compound  symmetry  system  functional  result  observed
MgO  Fm-3m  +1.6% biaxial strain in the (001) plane  GGA-PBEsol  ρ 3.509 g cm⁻³; avg. NN distance rNN 2.085 Å; minimum first-shell distance around O 2.085 Å; distance from O to its farthest first-shell neighbor 2.139 Å; strain component in the direction normal to (001) -0.938 %  unstrained MgO (periclase, Fm-3m): density = 3.58 g/cm³ (298 K)
Be₂ZnF₆  C222  +2.4% isotropic strain within the (001) plane  TPSS  reciprocal of the direction-averaged inverse hole effective mass 4.062 m_0  -